Simulation summary

Task: estimate the SevenNet-0 (machine-learned potential) result for β1-Cu3Al (space group Fm-3m).
Answer: formation energy -0.17 eV per atom
Measurements on Cu3Al (phase not stated) find a formation enthalpy of -16.8 kcal/mol, or -0.182 eV/atom (298 K).

Q: What does PBE give for InAlAsBi (space group Pmm2)?
A: The formation energy is -0.11 eV per atom.